compound & space group & system & functional & remark & result \\
\hline
gas-phase dissociative ionization e⁻ + GeMe(OMe)2 → Ge(OMe)2⁺ (rearranged) + CH3 + 2 e⁻ & - & - & CCSD(T)//ωB97X-D3(BJ) & not checked against measurements & thermochemical onset at 0 K 9.97 eV \\
quartz (silicon dioxide) & P3$_2$21 & F$_\text{i}$ center, N↑ − N↓ equivalent to 0 μB at q = +1 and 1 μB at q = 0, higher-lying local minimum at q = +1 & DD-r2SCAN & the same atoms are lower as another defect; from an extrapolated curve; such values missed their lab check & Franck–Condon shift d$_{FC}$ in charge state +1, from the geometry of charge state 0 4.43 eV \\
CHOH* dissociation into CH* and OH* on the Al/Ru-terminated RuAl(110) surface & - & - & rev-vdW-DF2 & not checked against measurements & reaction energy at infinite separation of the adsorbed species -1.14 eV \\
Si (elemental silicon) & - & (Ni$_\text{i}$–Se$_\text{Si}$) defect complex, charge +1, spin 1/2, about Cs symmetry, nucleus: Si with 4 Si at 2.35 to 2.36 Å, 5.8 Å from the atom with the most spin, mean of 2 alike & PBEsol on HSE06 geometries & probably depends on the cell's size; the isotropic part lacks core polarization & Si-29 contact hyperfine constant -16.5 MHz; anisotropic ²⁹Si hyperfine constant b (A∥ = a + 2b) -0.51 MHz \\
Ga$_2$O$_3$ in the amorphous state & - & O atom (bonded to 3 Ga; 2.33 Å from the defect) at an O vacancy (charge +2; the missing O was bonded to 4 Ga; nearest metals Ga at 2.1 Å, Ga at 2.2 Å, Ga at 2.3 Å, Ga at 2.5 Å and Ga at 3.4 Å) & HSE06 on r2SCAN geometries & such values missed their lab check; a learned potential made the glass & nuclear quadrupole coupling constant C_Q of ¹⁷O 7.72 MHz \\
c-boron nitride & - & (Si$_\text{B}$–C$_\text{N}$) defect complex, charge +1, spin 1/2, about C3v symmetry, nucleus: N with 4 B at 1.56 Å, 4.95 Å from the atom with the most spin, mean of 3 alike & r2SCAN on HSE06 geometries & probably depends on the cell's size & ¹⁴N NQCC 0.09 MHz; Voronoi spin population of the atom 0.015 electrons \\
rock salt GaN with Mg on 6.25% of the cation sites and Mo on 2.08% of the cation sites & - & stress-free, one quasi-random Ga44Mg3MoN48 cell & DFT-r2SCAN & the same calculation in r2SCAN+rVV10 missed its lab check & relative energy with respect to the wurtzite phase 815.0 meV per formula unit \\
monoclinic zirconium oxide & - & Te$_\text{O}$ center, charge -1, spin 1/2, on the O site with 3 Zr at a mean 2.09 Å, about C1 symmetry, nucleus: Zr with 7 O at 2.04 to 2.30 Å, 3.07 Å from the atom with the most spin & PBEsol on HSE06 geometries & not checked against measurements & ⁹¹Zr nuclear quadrupole coupling constant (NQCC) 4.59 MHz \\
gallium zinc oxide (amorphous, 2 Ga per 1 Zn) & - & O atom (bonded to 1 Ga and 3 Zn at 1.93 to 2.09 Å), pristine structure from quench run 8 & DFT-r2SCAN & such values missed their lab check; a learned potential made the glass & nuclear quadrupole coupling constant C_Q of ¹⁷O -1.41 MHz; EFG tensor asymmetry 0.82 \\
wet-etch step in which HF in water breaks the Hf-O bond of the HfO$_2$ cluster model HfF$_3$-OHf(OH)$_3$ & - & with 3 extra explicit water molecules and 1 M etchant, route where the new group first attaches to the metal & ωB97M-V/SMD//B3LYP-D4 & this method missed its lab check; includes the metal's uptake of water; the metal may hold too few waters; forms with a further bridge, which can be much lower, were left out & Gibbs free energy of association of the separated reactants into the reactant complex at 25 °C -109.9 kJ/mol; relative Gibbs energy of TS1 (Hf-F bond forming and H transfer, 25 °C, separated reactants taken as zero) -86.1 kJ/mol; relative Gibbs energy ΔG of the intermediate (bond uncleaved, incoming non-water group bound to the metal, 25 °C, separated reactants as zero) -177.0 kJ/mol; ΔG of TS2 vs. separated reactants (Hf–O cleavage, 25 °C) -111.5 kJ/mol; ΔG(separated reactants → product complex) at 25 °C -131.0 kJ/mol \\
gaseous Si(NsBu2) & - & name: (di-sec-butylamido)silicon & binary-encounter-Bethe (BEB) theory on Hartree-Fock orbitals with an ωB97M-V threshold & this method missed its lab check & total electron ionization (EI) cross-section maximum 26.7 Å² \\
W_5 cluster on the bare (0001) surface of hexagonal La$_2$O$_3$ & - & energetically preferred 3D or upright adsorption geometry & r2SCAN+rVV10 & - & smallest W-W separation within the cluster 2.24 Å; distance to the nearest surface O atom 1.99 Å; cluster charge by Bader (QTAIM) partitioning 0.37 e; net Hirshfeld spin moment of the cluster 0.2 Bohr magnetons; E$_{adh}$ (vs. isolated cluster at its as-adsorbed geometry, positive if bound) 6.82 eV \\
indium gallium oxide (amorphous, 2 In per 1 Ga) & - & In atom (neighbours O at 2.13, 2.14, 2.17, 2.20, 2.24 and 2.62 Å; nearest metal Ga at 3.01 Å; 4.86 Å from the defect) at an O vacancy holding one H (charge 0; as H on metal; the missing O was bonded to 2 In and 2 Ga; nearest metals Ga at 1.9 Å, Ga at 2.1 Å, In at 2.2 Å, In at 2.6 Å and Ga at 3.4 Å) & DFT-r2SCAN & not checked against measurements; a learned potential made the glass; the structure isn't a minimum in HSE06; it may ionize in a larger cell; this method's Ga and In couplings were 30 to 70% too small in two measured radicals; the isotropic part lacks core polarization; this form is never the stable one in HSE06 & ¹¹⁵In isotropic hyperfine coupling constant 183 MHz; principal ¹¹⁵In hyperfine coupling constant of least magnitude 180 MHz; intermediate-magnitude principal value of the ¹¹⁵In hyperfine tensor 180 MHz; strongest principal hyperfine coupling to the indium-115 nucleus 188 MHz \\
MgO (magnesia) & - & Ni$_\text{Mg}$ center, charge +1, spin 1/2, about D4h symmetry, nucleus: Ni with 6 O at 1.94 to 2.13 Å, part of the defect and with the most spin & DFT-HSE06 & - & Voronoi spin population of the atom 0.934 electrons; atomic s spin population ρ$_s$ (PAW sphere) 0.005 electrons; net p-electron spin within the atom's projector augmented-wave sphere 0.001 electrons; N$_d$↑ − N$_d$↓ in the atom's PAW sphere 0.921 electrons \\
an O vacancy holding one H in amorphous Sn-Zn oxide (Sn:Zn = 1:1) & - & charge +1, with H bonded to Zn at 1.65 Å, Sn at 1.98 Å, and 2.60 Å from the nearest O & DFT-r2SCAN & a learned potential made the glass; this method's wavenumbers just missed their lab check & top harmonic frequency among the H vibrations 1551 1/cm; net Bader charge of H -0.44 e \\
one Zr atom on free-standing monolayer 1H-WS2 with two neighbouring empty S columns & - & at the transition state for passing through & r2SCAN+rVV10 & - & distance from the sheet's mid-plane 0.25 Å; q$_{Bader}$(Zr) 1.32 e; site-projected moment of Zr (Hirshfeld scheme) 0.13 Bohr magnetons; net spin moment 0.0 Bohr magnetons; r$_{min}$(Zr–W) 2.33 Å; r$_{min}$(Zr–S) 2.65 Å \\
pristine AlN (10$\bar{1}$0) facet & - & Ta atom (bonded to 5 Cl, and to 2 N of the surface) of intact adsorbed TaCl5, 1.08 nm⁻² coverage & r2SCAN+rVV10 & partly dissociated, with a bond stretched by over 18%; at best metastable, as a reacted form is lower & smallest bond length d(Ta–Cl) 2.34 Å; distance from Ta to its farthest bonded Cl neighbor 2.68 Å; interatomic distance of the Ta-N bond (adsorbate to substrate) 2.05 Å; vertical distance above the highest heavy atom of the adsorbate-free surface 1.6 Å \\
Y$_2$O$_3$(111) (bixbyite, hydroxylated, bridging OH: 3.1 nm⁻²) & - & O atom (in ClMoO2; bonded to Mo, and to Y of the surface) of reacted MoO2Cl2 (split into ClMoO2 (on O and Y) and Cl (on Y)), 0.52 nm⁻² coverage & PBEsol ΔSCF on r2SCAN+rVV10 geometries & its lab check passed, but had no case like this; other products may be lower & O 1s BE (vs. E$_{vac}$ of the adsorbate-free surface, one-point calibration to experiment) 534.23 eV; O 1s binding energy shift relative to the substrate peak 1.08 eV \\
bare TiO$_2$(110) in the rutile structure & - & ordered monolayer of the thiol C7H8S (R-SH → RS* + H*, R = benzyl, H* on a surface anion) & r2SCAN+rVV10 on rev-vdW-DF2 geometries & not checked against measurements; sensitive to the slab's thickness; a small difference, which magnifies errors; at one density or more, protons moved, so the layer isn't quite the equation's product & incremental reaction energy per added molecule (2.61 → 3.49 nm⁻², negative if exothermic) -1.7 eV \\
RuCl4 adsorbed on Ru/Si-terminated CsCl-type RuSi(110) precovered with 4.1 N(CH3)2 per nm² & - & slab cell with a surface area of 0.97 nm² & r2SCAN+rVV10//rev-vdW-DF2 & the same calculation in rev-vdW-DF2 missed its lab check on clean surfaces; the surface itself rearranges; the layer rearranges into a higher form than its reference, and a lower one may exist; an adsorbed state may be short-lived; may be bound too weakly, as this method favours another spin & adsorption energy E$_{ads}$ (negative = bound) -1.81 eV; ΔΔE_ads vs. clean surface (positive = weaker binding) 2.79 eV \\
Cl-doped 2H-MoS$_2$ (P63/mmc, 6.25% of S sites substituted, 2.3×10²¹ cm⁻³) & - & bulk van der Waals crystal, ordered neutral dopants, lattice fixed at undoped-host r2SCAN+rVV10 values, 3m site, without spin-orbit coupling & HSE06 on r2SCAN+rVV10 geometries & not checked against measurements; another form is close in energy, and other methods may prefer it; one dopant per cell can't show mixed charge states & ratio of free-electron concentration to dopant concentration 1 \\
clean rhenium (0001) surface & - & ordered monolayer of the amine C10H6F17N (R-NH2 → RNH2*, R = 1H,1H,2H,2H-perfluorodecyl), coverage 2.54 molecules nm⁻², 1 per surface cell & optB88-vdW on rev-vdW-DF2 geometries & this kind of calculation missed its lab check; such changes were mostly too negative; noisy by about 0.05 eV & Φ$_{coated}$ − Φ$_{uncoated}$ -1.30 eV \\
the aqueous half-reaction [WO2F(OH)(H2O)2] + H⁺ + e⁻ ⇌ [WOF(OH)2(H2O)2] & - & - & ωB97M-V/C-PCM//B3LYP-D4 with no outer waters & the same calculation in ωB97M-V/SMD missed its lab check & standard-state reduction potential referenced to SHE -0.47 V \\
ligand-exchange channel of the gas-phase WBr5 + SiH3N(CH3)2 reaction leading to W(N(CH3)2)Br4 + SiH3Br & - & - & PBE0-D3(BJ)//ωB97X-D3(BJ) (ωB97X-V for some structures) & not checked against measurements; strong spin-orbit coupling is left out & 298 K activation enthalpy for the doublet channel measured from the separated-reactant asymptote 2.4 kJ/mol \\
TS(VOCl$_3$ + Si$_2$H$_6$ → V(SiH$_3$O)(SiH$_3$)Cl$_3$, gas-phase addition) & - & via the spin-singlet route & ωB97X-D3(BJ) & - & Si···Si distance (breaking bond) 2.66 Å; Si-Si Mayer bond order (breaking bond) 0.41; bond-forming V···Si distance 2.55 Å; forming-bond V-Si Mayer BO 0.60; bond-forming Si···O distance 2.14 Å; forming-bond Si-O Mayer BO 0.38 \\
indium gallium oxide (amorphous, 3 In per 1 Ga) & - & O atom (bonded to 4 In; 3.96 Å from the defect) at interstitial H (charge +1; as a hydroxyl; nearest metals Ga at 2.5 Å, In at 2.6 Å, In at 2.9 Å, In at 3.0 Å and In at 3.1 Å) & DFT-r2SCAN & such values missed their lab check; a learned potential made the glass & nuclear quadrupole coupling constant C_Q of ¹⁷O 2.47 MHz; EFG tensor asymmetry 0.83 \\
alpha-Al2O3 & R-3c & Y on Al's site next to interstitial O, charge +1, spin 1/2, about C1 symmetry, nucleus: Al with 6 O at 1.77 to 1.96 Å, 1.79 Å from the atom with the most spin & DD-PBE0 on HSE06 geometries & the isotropic part lacks core polarization & isotropic hyperfine parameter a for ²⁷Al -18.0 MHz; ²⁷Al anisotropic hyperfine constant b (A∥ = a + 2b) 1.52 MHz \\
wz-CdS (P6_3mc) with Cl substituting on 6.25% of the S sites, 1.2×10²¹ cm⁻³ & - & neutral dopants in a periodic supercell, lattice constants fixed at the undoped r2SCAN+rVV10 values, without SOC & DFT-r2SCAN & not checked against measurements & doped-to-undoped band velocity ratio at the Fermi surface, corrected for supercell band folding 0.99; unfolded-band spectral weight at k$_F$ 94 %; Cl-projected weight of the band at E$_F$ 4.3 %; host band weight on the substitution site before doping (at the Fermi surface) 3.4 % \\
Ru(acac)2(CO)$_2$* ⟶ Ru(CH$_3$C(O)CHC(CH$_2$)O)(acac)(CO)$_2$* + H* over Ru(0001) at a precoverage of 12.6 Si nm⁻² & - & 1.59 nm² cell, acac: acetylacetonate & harmonic transition-state theory on r2SCAN+rVV10//rev-vdW-DF2 & the same calculation in rev-vdW-DF2 missed its lab check on clean surfaces' barriers; the layer has a lower arrangement that the search missed; the search may have missed a lower arrangement of the layer; DFT didn't follow the whole path; may be too fast, as any rise to the separated fragments isn't counted & log10 of the reaction probability per gas-surface collision at 300 °C -0.5 \\
HfO2 & Pca21 & Al on Hf's site next to a vacancy of O, charge +2, spin 1/2, on the O site with 4 Hf at a mean 2.18 Å, about C1 symmetry, nucleus: Hf with 7 O at 2.01 to 2.32 Å, 2.32 Å from the atom with the most spin & DD-PBE0 on HSE06 geometries & the electron may be partly the host's own; the isotropic part lacks core polarization & ¹⁷⁷Hf isotropic hyperfine parameter a$_{iso}$ -6.63 MHz; axial part (A∥ − A$_{iso}$)/2 of the ¹⁷⁷Hf hyperfine tensor 0.30 MHz \\
GeS$_2$ in the amorphous state & - & reaction S-S + H2O → S-OH + H-S of one molecule with one S-S bond, at a single 2.06 Å bond chosen to give a low transition state, with the attacked S bonded to 1 S and 1 Ge and the departing S bonded to 1 S and 1 Ge at 100° to the bond & r2SCAN+rVV10 & barely checked against measurements; a learned potential made the glass; other bonds change too; probably about 0.2 eV too low, to judge by coupled cluster on molecules; the highest of 2 saddles & energy of the transition state with respect to the separated reactants (free molecule and glass) 1.65 eV; activation energy E$_a$ from the lowest-energy pre-reaction state at the bond 2.11 eV \\
NH$_3$* + F* → NH$_2$* + HF* step on Ni/Si-terminated NiSi(010) in the b < a < c axis setting & - & - & r2SCAN+rVV10//rev-vdW-DF2 & the same calculation in rev-vdW-DF2 missed its lab check & activation energy relative to the separately adsorbed reactants 1.86 eV \\